Formula & Symmetry & Case & Theory & Result \\
\hline
Sc2InGaO6 & P-6m2 & - & MACE-MPA-0 (machine-learned potential) & bulk elastic modulus 162 GPa \\
Ru3IrCo3 & P3m1 & -2% uniaxial strain along [0001] & PBE & theoretical bandgap 0.00 eV \\
trigonal GaAl$_2$P$_3$ & P3m1 & - & SevenNet-0 (machine-learned potential) & bulk elastic modulus 80 GPa \\
cubic AuGaSi & F$\bar{4}$3m & - & PW91 & electronic DOS in a window of about ±0.2 eV centered on the Fermi energy 0.358 states/eV per atom; Fermi-surface average of v$_F$ 10.14 10⁵ m/s \\
hexagonal HfNb$_5$N$_6$ & P$\bar{6}$m2 & +2.4% strain applied along the [11$\bar{2}$0] axis & LDA & electronic DOS in a window of about ±0.4 eV centered on the Fermi energy 0.256 states/eV per atom \\
trigonal Mg$_3$SbBi & P3m1 & +0.8% (0001) biaxial strain & MACE-MPA-0 (machine-learned potential) & total energy per atom referenced to zero strain 0.772 meV/atom; mean in-plane normal stress in the tension-positive convention 0.545 GPa \\
Pd & - & - & r2SCAN & electronic DOS in a window of about ±0.2 eV centered on the Fermi energy 2.060 states/eV per atom; Fermi-surface average of v$_F$ 2.927 10⁵ m/s \\
ZrTi2O & Cmmm & +3.6% shear strain between [001] and [100] & PBE & mean NN distance 2.235 angstrom; d$_{min}$(Ti–first shell) 2.078 angstrom; largest Ti–ligand distance in the first coordination shell 2.105 angstrom \\
rhombohedral Ga$_2$Al$_3$As$_5$ & R3m & at the lattice parameters of In$_2$Al$_3$As$_5$ & LDA & directionally averaged hole effective mass (harmonic mean) 0.094 m_e \\
Ga3Al2P4As & Cm & +1% uniaxial strain along [001] & HSE06@PBE & theoretical direct band gap 2.547 eV \\
FeCoNi2 & C2/m & - & LDA & lattice parameter a 8.124 angstrom; length of lattice vector b 2.426 angstrom; c 4.197 angstrom; volumetric mass density 9.465 g/cm³; mean NN distance 2.417 angstrom; conventional unit cell angle β 100.0 deg \\
orthorhombic PdS$_2$ & - & - & rVV10 & θ$_D$ from the mean sound velocity 271.2 K \\